- SnAgCu₂ (space group Fm-3m): r²SCAN bulk modulus B_0 111 GPa
- Fe3PtAl4 (space group P4/mmm): r²SCAN bulk modulus B_0 138 GPa
- LaGaP₂O₈ (space group P-3): r²SCAN bulk modulus B_0 75 GPa
- C₂₀H₁₆Cu₂N₄O₂₁V₈ (space group P-1): r2SCAN+rVV10 bulk modulus B_0 22 GPa
- 3R-CaSi₂: r²SCAN bulk modulus B_0 67 GPa
- GaGeSb (space group R-3m): r2SCAN+rVV10 bulk modulus B_0 59 GPa
- Al₂Pt₇Ca₃ (space group R-3m): r²SCAN bulk modulus B_0 141 GPa
- NiCu₂SiO₅ (space group C2/m): r2SCAN+U bulk modulus B_0 132 GPa
- Sc8PtCu2 (space group C2/m): r²SCAN bulk modulus B_0 79 GPa
- alpha-Al₂SrO₄: r²SCAN bulk modulus B_0 86 GPa
- BaAgP (space group P63/mmc): r2SCAN+rVV10 bulk modulus B_0 59 GPa
- Co₄Ti₃Sc (space group P4/mmm): r²SCAN bulk modulus B_0 145 GPa
- YBiO2S (space group P21/m): r²SCAN bulk modulus B_0 88 GPa
- ZnCu₂Ir (space group P4/mmm): r²SCAN bulk modulus B_0 198 GPa
- Sn₃Sc₅Se (space group P6₃/mcm): r²SCAN bulk modulus B_0 79 GPa
- β-AlLi₅O₄: r²SCAN bulk modulus B_0 88 GPa
- K8PuO6 (space group R-3): r2SCAN+rVV10 bulk modulus B_0 19 GPa
- Sr4MgGa2 (space group R-3m): r²SCAN bulk modulus B_0 24 GPa
- AgMnSeF2 (space group P4/mmm): r²SCAN bulk modulus B_0 73 GPa
- V2Fe3Al3 (space group Immm): r²SCAN bulk modulus B_0 124 GPa
- Sn2SF2 (space group C2/m): r2SCAN+rVV10 bulk modulus B_0 23 GPa
- ZrCuSi (space group I4/mmm): r²SCAN bulk modulus B_0 151 GPa
- PaK₃F₈ (space group I4/mmm): r²SCAN bulk modulus B_0 37 GPa
- GaPtNb (space group F-43m): r²SCAN bulk modulus B_0 182 GPa